DFT results

Compound; Space group; measured; Theory; Result
I2ScSnY; P2/m; -; r²SCAN; "ρ_calc 4.87 g cm⁻³; energy relative to the most stable decomposition products 50 meV atom⁻¹; E_coh 3.98 eV per atom"
BBe3C; R-3m; -; r²SCAN; "ρ_calc 2.42 g cm⁻³; E_coh 5.13 eV per atom; DOS(E_F) 0.02 per eV per atom"
SrCo3O6; C2/m; -; r2SCAN+U; "ρ_calc 5.03 g cm⁻³; energy relative to the most stable decomposition products -22 meV atom⁻¹"
Br6CuHgRb2; C2/c; -; r2SCAN+rVV10; "ρ_calc 4.78 g cm⁻³; energy relative to the most stable decomposition products 42 meV atom⁻¹; E_coh 2.61 eV per atom"
Be4CoMn; P6_3mc; -; r²SCAN; "ρ_calc 4.74 g cm⁻³; energy relative to the most stable decomposition products -75 meV atom⁻¹; E_coh 4.16 eV per atom; DOS(E_F) 0.22 per eV per atom"
CuF8V; P-1; -; r2SCAN+U; "ρ_calc 3.34 g cm⁻³; energy relative to the most stable decomposition products 3 meV atom⁻¹"
Br2CsIn; Pmm2; -; r2SCAN+rVV10; "ρ_calc 4.76 g cm⁻³; E_coh 2.96 eV per atom"
N4Ti3V; Pm-3m; -; r²SCAN; "ρ_calc 5.54 g cm⁻³; energy relative to the most stable decomposition products 1 meV atom⁻¹; E_coh 6.53 eV per atom; DOS(E_F) 0.29 per eV per atom"
CuGeY; P-6m2; -; r²SCAN; "ρ_calc 6.42 g cm⁻³; energy relative to the most stable decomposition products 42 meV atom⁻¹; E_coh 4.69 eV per atom; DOS(E_F) 0.53 per eV per atom"
CrPaTcO6; P312; -; r2SCAN+U; "ρ_calc 7.32 g cm⁻³; energy relative to the most stable decomposition products 12 meV atom⁻¹"
NiSiW; Cmcm; -; GGA-PBE; "ρ_calc 12.06 g cm⁻³; energy relative to the most stable decomposition products -41 meV atom⁻¹; E_coh 6.30 eV per atom; DOS(E_F) 0.44 per eV per atom"
Br10N3P3; Cm; -; r2SCAN+rVV10; "ρ_calc 3.19 g cm⁻³; energy relative to the most stable decomposition products 84 meV atom⁻¹; E_coh 2.75 eV per atom"
BaPb3; R-3m; density = 9.62 g/cm³ (Mg3In type, single crystal, X-ray density, single-crystal X-ray diffraction); r2SCAN+rVV10; "ρ_calc 9.47 g cm⁻³; energy relative to the most stable decomposition products -17 meV atom⁻¹; E_coh 3.39 eV per atom; DOS(E_F) 0.47 per eV per atom"
Co2KO5Y; P4/mmm; -; r2SCAN+U; "ρ_calc 4.96 g cm⁻³; energy relative to the most stable decomposition products 48 meV atom⁻¹"
H3O9P3Sb2; P-1; density = 3.33 g/cm³ (triclinic, single crystal); r2SCAN+rVV10; "ρ_calc 3.47 g cm⁻³; energy relative to the most stable decomposition products 50 meV atom⁻¹; E_coh 4.51 eV per atom"
Bi3Mg2PbRb3; P2/c; -; r2SCAN+rVV10; "ρ_calc 5.60 g cm⁻³; E_coh 2.37 eV per atom"